Tl(10-10)/Mg3BN3(10-10) interface; r2SCAN+rVV10 with HSE06 band edges (remark: this method failed a lab check: a barrier's change between two metals on one substrate); barrier height ΦBn 0.792 eV; barrier height ΦBp 1.79 eV
TiRu(111)/Sb2S3(100) interface; r2SCAN+rVV10 with HSE06 band edges (remark: this method failed a lab check: a barrier's change between two metals on one substrate); barrier height ΦBn 1.01 eV; barrier height ΦBp 0.778 eV
MnPd(001)/cubic PbTiO3(100) interface; r2SCAN+rVV10 with HSE06 band edges (remark: this method failed a lab check: a barrier's change between two metals on one substrate); barrier height ΦBn 0.209 eV; barrier height ΦBp 2.50 eV
Pt(111)/monolayer ZrS3 junction; r2SCAN+rVV10 with HSE06 band edges (remark: this method failed a lab check: a barrier's change between two contacts, against spectra); barrier height ΦBn 0.219 eV; barrier height ΦBp 1.80 eV
In(101)/monolayer SnS junction; r2SCAN+rVV10 with HSE06 band edges (remark: this method failed a lab check: a barrier's change between two contacts, against spectra); barrier height ΦBn 0.725 eV; barrier height ΦBp 1.41 eV
Ni(111) on top of TiO2(110) (brookite structure); r2SCAN+rVV10 with HSE06 band edges; barrier height ΦBn 0.539 eV; vs expt.: Ni on TiO2 (rutile): Schottky barrier for electrons 1.1 eV (film, 298 K, effective barrier, thermally grown oxide on Ti, current-voltage)
Ta2Se(001)/Sr3SiO5(101) interface; r2SCAN+rVV10 with HSE06 band edges (remark: this method failed a lab check: a barrier's change between two metals on one substrate); barrier height ΦBn 3.02 eV; barrier height ΦBp 2.59 eV
C2/m Ni3Sn4(001) on Fm-3m SnF3(100); r2SCAN+rVV10 with HSE06 band edges (remark: this method failed a lab check: a barrier's change between two metals on one substrate); barrier height ΦBn 0.753 eV; barrier height ΦBp 3.22 eV